DFT results

bare (001) surface of monoclinic HfO2, F atom (in F3Si; bonded to Si, and to Hf of the surface) of reacted SiF4 (split into F3Si (on Hf and O) and F (on Hf)), at a coverage of 0.95/nm² / r²SCAN ΔSCF on r²SCAN+rVV10 geometries (remark: its lab check passed, but had no case like this; the surface is metastable, as it has a lower form; other products may be lower) / F 1s core ionization energy (relative to the vacuum level of the surface with no adsorbate, calibrated using one experimental peak): 694.02 eV